Simulation summary

Calculations on InAl2Sb3 (P3m1) (+0.5% uniaxial strain along [1-100]) with DFT (PBE) yield an average lateral strain of -0.123 %. Calculations on CdSnS2 (R3m, rhombohedral) (under uniaxial strain of -0.75% in the [1-100] direction) with PBE+D3(BJ) yield an average lateral strain of 0.281 %. Calculations on KCo2SbAs (I4mm, tetragonal) (under uniaxial strain of -2.25% in the [001] direction) with DFT (PBEsol) yield an average lateral strain of 0.507 %. Calculations on β-Sn (I41/amd) (-0.8% uniaxial strain along [110]) with DFT (PBE) yield an average lateral strain of 0.241 %. Calculations on ordered Al0.5In0.5 (P4/mmm, tetragonal) (under uniaxial strain of +1.5% in the [001] direction) with DFT (PBE) yield an average lateral strain of -0.625 %. Calculations on Y2NP (R-3m, rhombohedral) (under uniaxial strain of -1.6% in the [1-100] direction) with DFT (PBEsol) yield an average lateral strain of 0.451 %. Calculations on GaAlN2 (P3m1) (-1.5% uniaxial strain along [0001]) with DFT (PBE) yield an average lateral strain of 0.296 %. With DFT (PBE), we obtain for TaNb2Ru9 (P4/mmm) (-0.8% uniaxial strain along [110]) an average lateral strain of 0.225 %.